DFT results

LiAgPa2O6 (R3, No. 146) / DFT-r2SCAN / electrons per atom (filled shells, Ag 4d) 9.8 / band centre from the valence band top (filled shells, Ag 4d) -1.72 eV / electrons per atom (filled shells, Pa 6d) 1.6 / band centre from the valence band top (filled shells, Pa 6d) -3.49 eV / electrons per atom (filled shells, Pa 5f) 1.5 / band centre from the valence band top (filled shells, Pa 5f) -2.08 eV
MnSbSe2I (C2/m, No. 12) / r2SCAN+rVV10 / electrons per atom (filled shells, Mn 3d) 5.3 / band centre from the valence band top (filled shells, Mn 3d) -2.97 eV / electrons per atom (filled shells, Sb 5s) 1.9 / band centre from the valence band top (filled shells, Sb 5s) -8.59 eV / electrons per atom (filled shells, Sb 5p) 2.5 / electrons per atom (filled shells, Se 4p) 4.6